First-principles data

## Hf<sub>3</sub>Te<sub>2</sub> (001) (I4/mmm)
RPBE results
E<sub>ads</sub> of H<sub>2</sub>O (RPBE): -0.05 eV

## YZr<sub>3</sub>N<sub>4</sub> (100) (Pm-3m)
RPBE results
E<sub>ads</sub> of H<sub>2</sub>O (RPBE): -0.44 eV

## CaZr<sub>2</sub>Rh<sub>3</sub> (001) (P4/mmm), slab: large
RPBE results
E<sub>ads</sub> of H<sub>2</sub>O (RPBE): -0.52 eV
E<sub>ads</sub> of NH<sub>3</sub> (RPBE): -0.50 eV
ΔE_H<sub>2</sub>O* − ΔE_NH<sub>3</sub>* calculated with RPBE: -0.025 eV

## Al<sub>2</sub>GeSe (110) (I-42d)
RPBE results
E<sub>ads</sub> of H<sub>2</sub>O (RPBE): -0.77 eV